α-cristobalite SiO2(101) slab bearing 4.9 single silanols (≡Si-OH) per square nanometer of surface, band of the symmetric C-H stretch of CH3 bonded to Si (3 modes per cell) at the reacting site before the step O-SiMe3* + WF6 → O-WF5* + SiMe3F (earlier: SiMe3(NMe2) binds at O-H and loses NMe2 as HNMe2), A_cell = 1.6 nm²
functional: r2SCAN+rVV10
remark: not checked against measurements
IR intensity per cell with the field normal to the surface: 2.1 km/mol